DFT results

At the HSE level, Pt_Au (site 3 of 4) in Au9CuIn2 in P4/mmm, tetragonal (1 of 18 replaced) shows a density of states within about 0.4 eV of the Fermi energy of 0.249 states/eV per atom. At the AM05 level, Cd_Sn in Zr6AuSn in Pm-3, cubic (1 of 4 replaced) shows a density of states within about 0.4 eV of the Fermi energy of 0.916 states/eV per atom. According to r2SCAN+D3(BJ)-ATM, ZrTi2VS8 in P-1 has a density of states within about 0.4 eV of the Fermi energy of 0.269 states/eV per atom, a spin polarization near the Fermi level of 78.16 % and a largest on-site spin moment of 1.214 Bohr magnetons. At the HISS level, Li substituting for Cu (next to 2 Al, 6 Cu and 4 Pt) in Pt4Cu5Al in P-1 (1 in 15) shows a density of states within about 0.4 eV of the Fermi energy of 0.204 states/eV per atom. At the r²SCAN level, Ni_Fe in Nb2FePd in P4/mmm, tetragonal (25% Ni doping) shows a density of states within about 0.4 eV of the Fermi energy of 0.892 states/eV per atom. According to optB88-vdW, Sc_Y in Ca3LaY3Te8 in R-3m, rhombohedral (1 of 6 replaced) has a density of states within about 0.4 eV of the Fermi energy of 0.359 states/eV per atom. At the r²SCAN level, Sc5Ga2Te in Fmmm, orthorhombic shows a density of states within about 0.4 eV of the Fermi energy of 1.097 states/eV per atom. At the HISS level, Sc_Ni in rhombohedral perovskite LaNiO3 (25% Sc doping) shows a density of states within about 0.4 eV of the Fermi energy of 0.107 states/eV per atom, a spin polarization near the Fermi level of 100 %, a total magnetic moment per cell of 3 Bohr magnetons and a largest on-site spin moment of 1.519 Bohr magnetons. At the r²SCAN level, a neutral Li interstitial in PuO2 in Fm-3m (24-atom cell) (remark: doubtful: the cells may be in different spin or electronic states, so their differences needn't come from the stated change) shows a density of states within about 0.4 eV of the Fermi energy of 0.443 states/eV per atom. At the LDA level, Hf3Si2 in P4/mbm, tetragonal shows a density of states within about 0.4 eV of the Fermi energy of 0.672 states/eV per atom. According to rMS-RPBEl, Cd substituting for Au in BaMg2AuSi in I4mm (1 in 5) has a density of states within about 0.4 eV of the Fermi energy of 0.405 states/eV per atom. At the HSE level, neutral V_Y in MgY2AlN in P4/mmm, tetragonal (30-atom simulation cell) shows a density of states within about 0.4 eV of the Fermi energy of 0.297 states/eV per atom.